Formula & Symmetry & Case & Functional & Remark & Defect relaxation volume in charge state +1 at EF = E_VBM [Å^3] & Relaxation volume for q = +1, EF at the CBM [Å^3] & Change in formation energy per unit tensile biaxial strain in the (001) plane for charge state +1 with the Fermi level at the valence band maximum [meV/%] & dE_f/dε (uniaxial stress ∥ [100], tensile ε > 0, q = +1, EF = E_VBM) [meV/%] \\
\hline
4H-SiC & P6₃mc & complex of an arsenic-on-silicon substitution and a sulfur-on-carbon substitution (As_Si–S_C), lowest-energy configuration for each charge state & r2SCAN & not checked against measurements & 14.9 & 15.3 & -377 & -151 \\